compound	space group	case	theory	result
Hf4TiCr	Amm2	-	GGA-PBEsol	DOS near E_F (about ±0.2 eV) 1.280 states/eV per atom
AlSnIr2Fe2Ti2	P-4m2	under uniaxial strain of -1% in the [110] direction	HISS	DOS near E_F (about ±0.2 eV) 0.103 states/eV per atom; spin polarization P close to the Fermi level 98.96 %
GaAlCr5Mo	Pmm2	(001) biaxial strain, ε = -2.4%	r²SCAN	DOS near E_F (about ±0.2 eV) 0.654 states/eV per atom; energy relative to the unstrained structure 22.30 meV per atom; average in-plane stress (σ_xx + σ_yy)/2 (tensile > 0) -12.46 GPa
PtLa2As2	P63/mmc	-	GGA-PBEsol	DOS near E_F (about ±0.2 eV) 0.205 states/eV per atom
Ni2PdLu3	P4/mmm	(100) biaxial strain, ε = +2%	GGA-PBEsol	DOS near E_F (about ±0.2 eV) 0.631 states/eV per atom; energy relative to the unstrained structure 7.612 meV per atom; average in-plane stress (σ_xx + σ_yy)/2 (tensile > 0) 3.575 GPa
Pt3SSe3Te2	Cm	-	GGA-PBEsol	DOS near E_F (about ±0.2 eV) 0.317 states/eV per atom
Au5Ta	P4/mmm	under uniaxial strain of +0.75% in the [100] direction	LAK	DOS near E_F (about ±0.2 eV) 0.402 states/eV per atom
SnGa2Cu2	P-3m1	-	r²SCAN	DOS near E_F (about ±0.2 eV) 0.323 states/eV per atom
Zr5Te4	I4/m	(001) biaxial strain, ε = -0.8%	GGA-PBEsol	DOS near E_F (about ±0.2 eV) 0.588 states/eV per atom; energy relative to the unstrained structure 1.328 meV per atom; average in-plane stress (σ_xx + σ_yy)/2 (tensile > 0) -1.090 GPa
IrYSi3	I4mm	-	vdW-DF3-opt1	DOS near E_F (about ±0.2 eV) 0.293 states/eV per atom
Au2Sb3	P63/mmc	using the Au2Bi3 cell parameters	mBEEF	DOS near E_F (about ±0.2 eV) 0.508 states/eV per atom
Ir8Ru	I4/mmm	under uniaxial strain of -3% in the [100] direction	GGA-PBEsol	DOS near E_F (about ±0.2 eV) 0.820 states/eV per atom; energy relative to the unstrained structure 27.66 meV per atom; axial stress under uniaxial loading (tensile positive) -21.92 GPa
1T-NbSe2	-	-	HSE06+D3(BJ)	DOS near E_F (about ±0.2 eV) 0.418 states/eV per atom; mean Fermi velocity ⟨v_F⟩ 6.533 10⁵ m/s; Voigt–Reuss–Hill shear modulus 48.49 GPa; VRH-averaged elastic modulus E 114.9 GPa; elastic stiffness constant C11 175.3 GPa; elastic stiffness constant C12 29.41 GPa
PdPt5	C2/m	-	HSE	DOS near E_F (about ±0.2 eV) 1.137 states/eV per atom
PbAu	P63/mmc	using the AuSn cell parameters	HSE	DOS near E_F (about ±0.2 eV) 0.290 states/eV per atom; mean Fermi velocity ⟨v_F⟩ 13.49 10⁵ m/s; Voigt–Reuss–Hill shear modulus 17.40 GPa; VRH-averaged elastic modulus E 49.61 GPa; elastic stiffness constant C11 122.2 GPa; elastic stiffness constant C12 113.1 GPa
Ta4Os	I4/m	-	DFT-LDA	DOS near E_F (about ±0.2 eV) 0.592 states/eV per atom